Computed values

1. AgMo₅ [C2/m, monoclinic], neutral antisite Ag on the Mo sublattice (site 3 of 3), cell size N_atoms = 36: DFT (LDA) N(E) within ~0.4 eV of E_F 0.679 states/eV per atom
2. In [I4/mmm], Hg substituting for In, 1 in 32: hybrid DFT (HSE06) N(E) within ~0.4 eV of E_F 0.384 states/eV per atom
3. Ru₁₂Sc₂P₇ [P6̄, hexagonal], neutral Sc monovacancy (15-fold site), cell size N_atoms = 42: DFT (r2SCAN) N(E) within ~0.4 eV of E_F 0.564 states/eV per atom
4. NbZr₂CN₂ [P3̄m1, trigonal], Si incorporated on the C sublattice, doped with 25% silicon: HSEsol N(E) within ~0.4 eV of E_F 0.259 states/eV per atom
5. Au₂Ca₂Ba [Cmc2₁, orthorhombic], neutral Ca monovacancy (4-fold site), cell size N_atoms = 30: BEEF-vdW N(E) within ~0.4 eV of E_F 0.742 states/eV per atom
6. Zn₂MoTi₃ [Cmmm, orthorhombic]: hybrid DFT (HSE06) N(E) within ~0.4 eV of E_F 0.668 states/eV per atom
7. Rh3Zn [P63/mmc]: DFT (PBEsol) N(E) within ~0.4 eV of E_F 1.274 states/eV per atom
8. ZrHfCS [R3m, rhombohedral], neutral S interstitial, cell size N_atoms = 28: DFT (r2SCAN) N(E) within ~0.4 eV of E_F 0.197 states/eV per atom
9. NiRh₅S₈ [I4̄m2, tetragonal], neutral S monovacancy (next to 4 Rh), cell size N_atoms = 28: DFT (r2SCAN) N(E) within ~0.4 eV of E_F 0.591 states/eV per atom
10. V₃SiC [Cmcm, orthorhombic], P incorporated on the C sublattice, 1 out of 6: AM05 N(E) within ~0.4 eV of E_F 0.669 states/eV per atom
11. Sc₅Si₂Sb [Fmmm, orthorhombic]: r2SCAN+SOC N(E) within ~0.4 eV of E_F 1.098 states/eV per atom
12. CuBa₂O₃ [Immm, orthorhombic]: SOGGA N(E) within ~0.4 eV of E_F 0.127 states/eV per atom
13. SnNiHf₄ [P4/mcc, tetragonal], Bi incorporated on the Sn sublattice, 1 out of 4: DFT (r2SCAN) N(E) within ~0.4 eV of E_F 0.944 states/eV per atom
14. MnRbP [P4/nmm, tetragonal], neutral H interstitial, cell size N_atoms = 24: DFT (LDA) (remark: doubtful: the run may have ended in a false, metastable or unconverged electronic or spin state) N(E) within ~0.4 eV of E_F 0.724 states/eV per atom, spin polarisation of the electronic states near the Fermi level -46.68 %, cell spin magnetic moment 14.05 Bohr magnetons, largest local spin magnetic moment μ_spin 1.948 Bohr magnetons
15. MnFeNi2 [P4/mmm], Zn substituting for Ni, 1 in 16: optPBE-vdW N(E) within ~0.4 eV of E_F 1.034 states/eV per atom, cell spin magnetic moment 0.001 Bohr magnetons, largest local spin magnetic moment μ_spin 2.802 Bohr magnetons
16. Al₄Ga₃AgCa₂ [C222, orthorhombic], Hg incorporated on the Ga sublattice (4-fold site), 1 out of 9: DFT (r2SCAN) N(E) within ~0.4 eV of E_F 0.273 states/eV per atom